Simulation summary

With r2SCAN, we obtain for tetragonal Pt<sub>12</sub>AgSn<sub>3</sub> [#123] a width of the photon-energy range with hyperbolic dispersion of 0.00 eV and an interband ε<sub>2</sub> averaged over 800–2500 nm of 39.
Calculations on hexagonal YAgIn [#194] with r2SCAN yield a width of the photon-energy range with hyperbolic dispersion of 0.00 eV and an interband ε<sub>2</sub> averaged over 800–2500 nm of 18.
Calculations on La2Pd3Cu2 [Cmcm] with r2SCAN yield a width of the photon-energy range with hyperbolic dispersion of 0.00 eV and an interband ε<sub>2</sub> averaged over 800–2500 nm of 35.
Calculations on orthorhombic Sr<sub>2</sub>RhPtAl<sub>4</sub> [#38] with r2SCAN yield a width of the photon-energy range with hyperbolic dispersion of 0.00 eV and an interband ε<sub>2</sub> averaged over 800–2500 nm of 30.
Calculations on Zr5Fe3 [P4/mmm] with r2SCAN yield a width of the photon-energy range with hyperbolic dispersion of 0.00 eV and an interband ε<sub>2</sub> averaged over 800–2500 nm of 40.
With r2SCAN, we obtain for tetragonal EuHfRh<sub>2</sub> [#123] a width of the photon-energy range with hyperbolic dispersion of 0.00 eV and an interband ε<sub>2</sub> averaged over 800–2500 nm of 43.
With r2SCAN, we obtain for orthorhombic SrPd<sub>4</sub>As<sub>2</sub> [#65] a width of the photon-energy range with hyperbolic dispersion of 0.00 eV and an interband ε<sub>2</sub> averaged over 800–2500 nm of 28.
Calculations on orthorhombic AgGa<sub>4</sub> [#74] with r2SCAN yield a width of the photon-energy range with hyperbolic dispersion of 0.00 eV and an interband ε<sub>2</sub> averaged over 800–2500 nm of 83.
Calculations on tetragonal Y<sub>3</sub>MgPd<sub>2</sub> [#123] with r2SCAN yield a width of the photon-energy range with hyperbolic dispersion of 0.00 eV and an interband ε<sub>2</sub> averaged over 800–2500 nm of 26.
With r2SCAN, we obtain for Ca2AgSn [P4/mmm] a width of the photon-energy range with hyperbolic dispersion of 0.14 eV and an interband ε<sub>2</sub> averaged over 800–2500 nm of 30.
Calculations on tetragonal ZrNi<sub>5</sub>Sb [#123] with r2SCAN yield a width of the photon-energy range with hyperbolic dispersion of 0.00 eV and an interband ε<sub>2</sub> averaged over 800–2500 nm of 46.
With r2SCAN, we obtain for tetragonal Ba<sub>2</sub>Pd<sub>4</sub>AgSb<sub>3</sub> [#115] a width of the photon-energy range with hyperbolic dispersion of 0.00 eV and an interband ε<sub>2</sub> averaged over 800–2500 nm of 22.
With r2SCAN, we obtain for monoclinic MgZn<sub>2</sub>Al<sub>6</sub> [#12] a width of the photon-energy range with hyperbolic dispersion of 0.00 eV and an interband ε<sub>2</sub> averaged over 800–2500 nm of 61.
With r2SCAN, we obtain for La2In8Sn [P4/mmm] a width of the photon-energy range with hyperbolic dispersion of 0.00 eV and an interband ε<sub>2</sub> averaged over 800–2500 nm of 61.
Calculations on V6FeCo [P4/mmm] with r2SCAN yield a width of the photon-energy range with hyperbolic dispersion of 0.00 eV and an interband ε<sub>2</sub> averaged over 800–2500 nm of 64.
Calculations on monoclinic CaAg<sub>3</sub>In<sub>2</sub> [#12] with r2SCAN yield a width of the photon-energy range with hyperbolic dispersion of 0.00 eV and an interband ε<sub>2</sub> averaged over 800–2500 nm of 47.
Calculations on tetragonal MgNiRh<sub>4</sub>In<sub>2</sub> [#123] with r2SCAN yield a width of the photon-energy range with hyperbolic dispersion of 0.00 eV and an interband ε<sub>2</sub> averaged over 800–2500 nm of 37.
With r2SCAN, we obtain for monoclinic La<sub>3</sub>RuCu [#12] a width of the photon-energy range with hyperbolic dispersion of 0.00 eV and an interband ε<sub>2</sub> averaged over 800–2500 nm of 44.
Calculations on monoclinic Y<sub>3</sub>Pt<sub>4</sub>Ga<sub>2</sub> [#12] with r2SCAN yield a width of the photon-energy range with hyperbolic dispersion of 0.00 eV and an interband ε<sub>2</sub> averaged over 800–2500 nm of 40.
With r2SCAN, we obtain for orthorhombic Mg<sub>7</sub>Pd<sub>2</sub>In<sub>2</sub> [#71] a width of the photon-energy range with hyperbolic dispersion of 0.00 eV and an interband ε<sub>2</sub> averaged over 800–2500 nm of 36.
Calculations on Mg3Rh2Pt [P4/mmm] with r2SCAN yield a width of the photon-energy range with hyperbolic dispersion of 0.00 eV and an interband ε<sub>2</sub> averaged over 800–2500 nm of 33.
Calculations on Zr2PtAl [Amm2] with r2SCAN yield a width of the photon-energy range with hyperbolic dispersion of 0.00 eV and an interband ε<sub>2</sub> averaged over 800–2500 nm of 34.
With r2SCAN, we obtain for tetragonal Sr<sub>2</sub>Pd<sub>3</sub>AuZn<sub>4</sub> [#115] a width of the photon-energy range with hyperbolic dispersion of 0.00 eV and an interband ε<sub>2</sub> averaged over 800–2500 nm of 44.
With r2SCAN, we obtain for trigonal SrMgAu<sub>2</sub>Al<sub>2</sub> [#164] a width of the photon-energy range with hyperbolic dispersion of 0.59 eV and an interband ε<sub>2</sub> averaged over 800–2500 nm of 20.
With r²SCAN+rVV10, we obtain for NaAg2Cl4 [Imma] a width of the photon-energy range with hyperbolic dispersion of 0.18 eV and an interband ε<sub>2</sub> averaged over 800–2500 nm of 4.1.
Calculations on MgRhSi [Pnma] with r2SCAN yield a width of the photon-energy range with hyperbolic dispersion of 0.00 eV and an interband ε<sub>2</sub> averaged over 800–2500 nm of 28.
With r2SCAN, we obtain for tetragonal Ti<sub>2</sub>NbFe [#123] a width of the photon-energy range with hyperbolic dispersion of 0.00 eV and an interband ε<sub>2</sub> averaged over 800–2500 nm of 48.
With r2SCAN, we obtain for hexagonal AgSn [#194] a width of the photon-energy range with hyperbolic dispersion of 0.00 eV and an interband ε<sub>2</sub> averaged over 800–2500 nm of 49.
Calculations on tetragonal Pd<sub>2</sub>TiAl [#123] with r2SCAN yield a width of the photon-energy range with hyperbolic dispersion of 0.00 eV and an interband ε<sub>2</sub> averaged over 800–2500 nm of 32.
With r²SCAN+rVV10, we obtain for Mg2In3Bi4 [C2/m] a width of the photon-energy range with hyperbolic dispersion of 0.00 eV and an interband ε<sub>2</sub> averaged over 800–2500 nm of 51.
With r2SCAN, we obtain for monoclinic Ca<sub>4</sub>IrGa [#15] a width of the photon-energy range with hyperbolic dispersion of 0.00 eV and an interband ε<sub>2</sub> averaged over 800–2500 nm of 38.
With r2SCAN, we obtain for tetragonal Sr<sub>2</sub>LaAl<sub>2</sub>O<sub>7</sub> [#139] a width of the photon-energy range with hyperbolic dispersion of 0.00 eV and an interband ε<sub>2</sub> averaged over 800–2500 nm of 3.8.